Simulation summary

Formula, Symmetry, Method, Result
CmIO₅, C2/c, r2SCAN meta-GGA, mean Bader charge (Cm) 2.27 e; mean Bader charge (I) 3.66 e; mean Bader charge (O) -1.19 e
AgAs₂KSi, Cmme, r²SCAN+rVV10, nearest neighbours (Si–As) 2.37 Å; nearest neighbours (Ag–As) 2.49 Å; nearest neighbours (K–As) 3.46 Å
Rb6HgS4, P63mc, HSE06 hybrid DFT, calculated band gap 2.5 eV
AuNiZn₆, P4/mmm, r2SCAN meta-GGA, reflectance (450 nm) 64 %; reflectance (550 nm) 68 %; reflectance (633 nm) 68 %; reflectance (650 nm) 69 %